DFT results

Within rVV10, Sn$_{2}$ZrF$_{8}$ (space group C2/m, monoclinic) (+1.2% biaxial strain in the (001) plane) is found to have a distance from Sn to its farthest first-shell neighbor of 2.474 Å and a (001) out-of-plane strain of -1.667 %.
Within DFT (r2SCAN), Sn$_{2}$GeSi (space group Pmm2, orthorhombic) is found to have a distance from Sn to its farthest first-shell neighbor of 2.774 Å.